Computed values

We ran DFT-r2SCAN on an O atom (of a hydroxyl; neighbours Ga at 1.98 Å (which has 4 O), In at 2.24 Å (5 O), In at 2.31 Å (6 O); H at 1.031 Å; 1.03 Å from the defect) at interstitial H (charge +1; as a hydroxyl; nearest metals In at 2.6 Å, In at 2.7 Å, Ga at 2.7 Å, In at 2.8 Å and In at 3.0 Å) in a-InGaZnO (In:Ga:Zn = 2:1:2) (remark: such values missed their lab check; a learned potential made the glass; the sign means little, as η is near 1) and found that its quadrupole coupling C_Q of ¹⁷O is -2.99 MHz and its field-gradient asymmetry η is 0.92.
When an O atom (neighbours Ga at 1.88 Å (which has 4 O), In at 2.08 Å (4 O), In at 2.13 Å (4 O); 2.35 Å from the defect) at an O vacancy (charge 0; the missing O was bonded to 3 In and 1 Ga; nearest metals In at 1.6 Å, In at 2.0 Å, Ga at 2.4 Å, In at 2.4 Å and In at 3.7 Å) in amorphous InGaO_x (In/Ga = 1/1) is calculated with HSE06 on r2SCAN geometries (remark: such values missed their lab check; a learned potential made the glass), the quadrupole coupling C_Q of ¹⁷O is 6.10 MHz and the field-gradient asymmetry η is 0.21.
When an O atom (bonded to 1 Ga and 2 Zn; 3.80 Å from the defect) at an O vacancy holding two H (charge +2; as one H on metal and a hydroxyl; the missing O was bonded to 2 In and 1 Ga; nearest metals In at 2.0 Å, In at 2.1 Å, Ga at 2.8 Å, Ga at 3.0 Å and Ga at 3.4 Å) in a-InGaZnO (In:Ga:Zn = 3:2:1) is calculated with HSE06 on r2SCAN geometries (remark: such values missed their lab check; a learned potential made the glass), the quadrupole coupling C_Q of ¹⁷O is 5.67 MHz.
When an O atom (bonded to 2 In and 2 Zn at 1.91 to 2.46 Å) in amorphous In-Zn oxide (In:Zn = 1:2) (defect-free, quenched sample 4) is calculated with LAK on r2SCAN geometries (remark: such values missed their lab check; a learned potential made the glass), the quadrupole coupling C_Q of ¹⁷O is 3.53 MHz.
We ran HSE06 on r2SCAN geometries on an O atom (bonded to 1 Ga and 3 Zn; 3.31 Å from the defect) at interstitial H (charge -1; as a hydroxyl; nearest metals Zn at 2.2 Å, Ga at 2.5 Å, Zn at 2.5 Å, Zn at 2.7 Å and Ga at 3.0 Å) in amorphous GaZnO_x (Ga/Zn = 1/1) (remark: such values missed their lab check; a learned potential made the glass; metals trap two of the electrons) and found that its quadrupole coupling C_Q of ¹⁷O is -3.00 MHz.
We ran LAK on r2SCAN geometries on an O atom (bonded to 4 Zn; 2.73 Å from the defect) at interstitial H (charge +1; as a hydroxyl; nearest metals Zn at 2.3 Å, Zn at 2.3 Å, Zn at 2.4 Å, Zn at 2.6 Å and Zn at 2.9 Å) in amorphous GaZnO_x (Ga/Zn = 1/5) (remark: such values missed their lab check; a learned potential made the glass; the sign means little, as η is near 1) and found that its quadrupole coupling C_Q of ¹⁷O is 2.12 MHz.
When an O atom (bonded to 2 In and 1 Ga at 1.84 to 2.12 Å) in amorphous InGaO_x (In/Ga = 1/2) (no defects, quench #4) is calculated with LAK on r2SCAN geometries (remark: such values missed their lab check; a learned potential made the glass), the quadrupole coupling C_Q of ¹⁷O is 5.42 MHz.
We ran DFT-r2SCAN on an O atom (bonded to 1 In and 2 Ga; 1.66 Å from the defect) at an O vacancy (charge +2; the missing O was bonded to 3 Ga; nearest metals Ga at 1.4 Å, Ga at 2.2 Å, Ga at 2.4 Å, Ga at 3.4 Å and Ga at 3.5 Å) in amorphous InGaO_x (In/Ga = 1/5) (remark: such values missed their lab check; a learned potential made the glass; the structure isn't a minimum in HSE06; includes a lasting rearrangement of the glass) and found that its quadrupole coupling C_Q of ¹⁷O is 6.42 MHz and its field-gradient asymmetry η is 0.12.
We ran HSE06 on r2SCAN geometries on an O atom (bonded to 2 Ga and 1 Zn; 3.64 Å from the defect) at an O vacancy (charge +2; the missing O was bonded to 2 Ga and 1 Zn; nearest metals Ga at 2.0 Å, Ga at 2.4 Å, Zn at 2.9 Å, Ga at 3.0 Å and Zn at 3.7 Å) in amorphous GaZnO_x (Ga/Zn = 2/1) (remark: such values missed their lab check; a learned potential made the glass; includes a lasting rearrangement of the glass) and found that its quadrupole coupling C_Q of ¹⁷O is 3.33 MHz.
We ran LAK on r2SCAN geometries on an O atom (bonded to 2 Ga and 1 Zn; 3.51 Å from the defect) at an O vacancy (charge 0; the missing O was bonded to 3 Ga and 1 Zn; nearest metals Ga at 1.6 Å, Ga at 1.7 Å, Ga at 2.1 Å, Zn at 2.4 Å and Ga at 3.1 Å) in amorphous GaZnO_x (Ga/Zn = 1/2) (remark: such values missed their lab check; a learned potential made the glass) and found that its quadrupole coupling C_Q of ¹⁷O is 5.19 MHz.
When an O atom (bonded to 3 In and 1 Zn; 2.52 Å from the defect) at an O vacancy (charge +2; the missing O was bonded to 2 In and 1 Zn; nearest metals In at 2.1 Å, Zn at 2.4 Å, In at 3.0 Å, Zn at 3.0 Å and In at 3.2 Å) in amorphous InZnO_x (In/Zn = 2/1) is calculated with LAK on r2SCAN geometries (remark: such values missed their lab check; a learned potential made the glass; includes a lasting rearrangement of the glass), the quadrupole coupling C_Q of ¹⁷O is 3.95 MHz.
We ran LAK on r2SCAN geometries on an O atom (bonded to 1 Ga and 3 Zn at 1.89 to 2.11 Å) in a-InGaZnO (In:Ga:Zn = 2:3:1) (no defects, quench #6) (remark: such values missed their lab check; a learned potential made the glass) and found that its quadrupole coupling C_Q of ¹⁷O is 2.39 MHz.